Simulation summary

1. W2MoS9 in Cmmm: PBE mass density 3.712 g cm⁻³, avg. NN distance r_NN 2.343 Å, lattice parameter a 9.117 Å, unit-cell parameter b 15.78 Å, c lattice constant 4.677 Å, mean distance between the sulfur site and the 2 closest atoms 2.348 Å
2. RbPdIn in F4̄3m, 1.5 GPa: MS2 V/N 28.8 Å3/atom
3. LiScF₄ in R3̄m, 3 GPa: PBE computed minimum direct energy gap 5.921 eV
4. Ta₃W₄ in R3: EAM (force field) C44 102.5 GPa, VRH Poisson's ratio 0.309, polycrystalline longitudinal sound velocity 4.707 km/s, aggregate shear-wave velocity V_S 2.473 km/s, elastic Debye temperature θ_D 322.4 K